Simulation summary

Within r²SCAN, In3GaPSb3 [#160] (at 2 gigapascals) is found to have a lowest optical phonon at the zone centre (negative if imaginary) of 28.00 cm⁻¹.